DFT results

Ag4Se (space group P-1); r²SCAN+rVV10; calculated band gap: 0.00 eV
tetragonal RbSiNH4F14 (space group I-4, #82); evGW0; calculated band gap: 11.38 eV
Mg3ZnO4 (space group P-6m2); hybrid DFT (HSE06); calculated band gap: 4.14 eV
orthorhombic SrMoC (space group Cmm2, #35); DFT (r2SCAN); calculated band gap: 0.00 eV
tetragonal Co2FeRuS5 (space group I-4, #82); r²SCAN+rVV10; calculated band gap: 0.13 eV
monoclinic GdRuO4 (space group Pc, #7); hybrid DFT (HSE06); calculated band gap: 2.18 eV
tetragonal Cu5FeO4 (space group I-4m2, #119); hybrid DFT (HSE06); calculated band gap: 2.34 eV
tetragonal CrPt2 (space group I4/mmm, #139); DFT (r2SCAN); calculated band gap: 0.00 eV
rhombohedral CaCu6MnTc8O24 (space group R3, #146); r²SCAN+U+rVV10; calculated band gap: 0.70 eV
tetragonal LiMnRhO4 (space group P4122, #91); hybrid DFT (HSE06); calculated band gap: 2.72 eV
K3PtI (space group P-6m2); hybrid DFT (HSE06); calculated band gap: 2.63 eV
LiGeTe2 (space group P-1); DD-r²SCANH with spin-orbit coupling; calculated band gap: 1.08 eV
monoclinic HfMnSn2 (space group C2/m, #12); DFT (r2SCAN); calculated band gap: 0.00 eV
ScAlCO (space group P63mc); hybrid DFT (HSE06); calculated band gap: 2.17 eV
cubic PbMg2O4 (space group Fd-3m, #227); hybrid DFT (HSE06); calculated band gap: 2.12 eV
Y2ZrGeTe6 (space group R-3m); r²SCAN+rVV10; calculated band gap: 0.49 eV
triclinic Tl2W2O7 (space group P-1, #2); hybrid DFT (HSE06); calculated band gap: 3.98 eV
triclinic ReSi18N30H11 (space group P1, #1); GW (G0W0@r²SCAN); calculated band gap: 4.87 eV
triclinic Ge2WO7 (space group P-1, #2); r²SCAN+rVV10; calculated band gap: 3.04 eV
orthorhombic Cs2Mg3Te4 (space group Ibam, #72); hybrid DFT (HSE06); calculated band gap: 3.40 eV
Rh2Sn6Ge (space group P-3m1); DFT (r2SCAN); calculated band gap: 0.00 eV
ScWCu2C (space group P-1); DFT (r2SCAN); calculated band gap: 0.00 eV
cubic CdMn3S4 (space group P-43m, #215); DFT (r2SCAN); calculated band gap: 2.29 eV
monoclinic Ag2BiSnO6 (space group C2, #5); DFT (r2SCAN); calculated band gap: 0.09 eV